{"compound": "corundum-type V2O3(11-20)", "system": "t_film = 7.2 Å", "method": "DFT (PBEsol)", "remark": "doubtful", "work function [eV]": 4.39, "measured": "V2O3 (R-3c): work function = 4.9 eV (average for clean surface)"}
{"compound": "Mg3BN3", "space_group": "No. 123", "method": "HSE06 hybrid DFT", "calculated widest gap near the Fermi level [eV]": 1.332, "calculated gap between filled and empty levels [eV]": 1.332}
{"compound": "YGa6", "space_group": "P4/nbm", "system": "(101) surface, 4.6 Å film", "method": "r2SCAN meta-GGA", "work function [eV]": 4.49}
{"compound": "In5GaP4Sb2", "space_group": "C222", "system": "neutral P interstitial, 24-atom cell", "method": "r2SCAN meta-GGA", "largest shift of a host atom [Å]": 0.532}